Within HSE06 on r2SCAN geometries, MgZnO2 (Pmc21) with Sb on 12.5% of the Zn sites (2.6×10²¹ cm⁻³) (ordered alloy, periodic array of neutral dopants, at the undoped r2SCAN lattice, site symmetry m, no spin-orbit coupling) (remark: not checked against measurements; the host is distorted throughout the cell; another form is close in energy, and other methods may prefer it) is found to have a mean energy of the majority-spin Sb p level in the conduction band (above the valence band edge) of 5.90 eV, a bottom of the majority-spin Sb p level in the conduction band (above the valence band edge) of 5.15 eV, a top of the majority-spin Sb p level in the conduction band (above the valence band edge) of 6.64 eV, a filling of the majority-spin Sb p level in the conduction band of 0.0 % and a share on Sb of the majority-spin Sb p level in the conduction band of 44 %.